DFT results

a C dangling bond (backed by three Si) near the interface of SiO2 on the polar faces of 4H-SiC (model 2), 0.8 Å into the 4H-SiC from interface 2, the C face, (000-1), of 4H-SiC against SiO2, total charge 0, reaction: C• + H2 → C-H + H by RPBE + transition-state theory with a kT/h prefactor (remark: one path at one site in one model; the same calculation in HSE06 missed its lab check) => log10 of the zero-point-corrected forward rate per second (at 125 °C) 0.7, log10 of the zero-point-corrected forward rate per second (at 400 °C) 5.9, log10 of the zero-point-corrected reverse rate per second (at 125 °C) 3.5, log10 of the zero-point-corrected reverse rate per second (at 400 °C) 7.6
single oxygen vacancy near the interface between (100)-oriented orthorhombic Hf0.5Zr0.5O2 and the amorphous SiO2 beneath it, 1.8 Å into the orthorhombic Hf0.5Zr0.5O2 from interface 1, total charge +1, reaction: H in the O vacancy → the vacancy + H on a nearby anion by HSE06 + transition-state theory with a kT/h prefactor (remark: one path at one site in one model; not checked against measurements) => log10 of the zero-point-corrected forward rate per second (at 125 °C) -25.1, log10 of the zero-point-corrected forward rate per second (at 400 °C) -9.4, log10 of the zero-point-corrected reverse rate per second (at 125 °C) 10.3, log10 of the zero-point-corrected reverse rate per second (at 400 °C) 11.6